We ran r2SCAN+rVV10 on tetragonal Sc5Sb4Te in I4/m, No. 87 and found that its avg. Bader charge (Sc) is 1.58 e, its avg. Bader charge (Sb) is -1.63 e and its avg. Bader charge (Te) is -1.36 e.
We ran r2SCAN+rVV10 on C17H12MnNO4 in P-1 and found that its NN H–C separation is 1.08 angstrom, its NN C–O separation is 1.15 angstrom, its NN N–C separation is 1.29 angstrom, its first-neighbor distance r(C–C) is 1.38 angstrom and its NN Mn–C separation is 1.77 angstrom.
We ran DFT-r2SCAN on tetragonal BaPtIn2Ge in I4mm, No. 107 and found that its Ba-5d N(EF) per eV per Ba atom is 0.40, its Pt-5d N(EF) per eV per Pt atom is 0.24, its In-5s N(EF) per eV per In atom is 0.097, its In-5p N(EF) per eV per In atom is 0.33, its Ge-4s N(EF) per eV per Ge atom is 0.029 and its Ge-4p N(EF) per eV per Ge atom is 0.40.
When hexagonal Ba2Mg2As2O in P63/mmc, No. 194 is calculated with r2SCAN+rVV10, the volume is 24.7 Å3/atom.